compound & symmetry & functional & result \\
\hline
orthorhombic Co1 La2 N1 & Immm & r2SCAN+rVV10 & magnetization M 0.00 Bohr magnetons per atom \\
monoclinic Ca5 P8 & C2/m & DFT-r2SCAN & ratio of bulk to shear moduli (K/G) 1.36; longitudinal elastic wave velocity (vl) 6.63 km s⁻¹; transverse wave speed cT 4.04 km s⁻¹; average speed of sound 4.46 km s⁻¹; Debye temperature 471 K; theoretical minimum κL 1.0 W/mK \\
hexagonal Ge6 La2 Sr1 & P6/mmm & DFT-r2SCAN & density ρ 6.02 g/cm3 \\
monoclinic Br1 F2 Tl1 & C2/m & r2SCAN+rVV10 & hole effective mass along a direction 11° from [101] 1.0 m0; hole effective mass along a direction 16° from [10−1] 1.8 m0; hole effective mass along the b axis 17 m0 \\